Simulation summary

A (100) film of Y8Ag2Ga (about 8 Å thick (on the ordered crystal's own axes), with Cd for the outermost Ag) was studied in mBEEF, where its work function φ equals 3.46 eV. Within r2SCAN meta-GGA, the (110) surface of WIr2Ga in P4/mmm (8.0 Å film) is found to have a work function φ of 4.82 eV.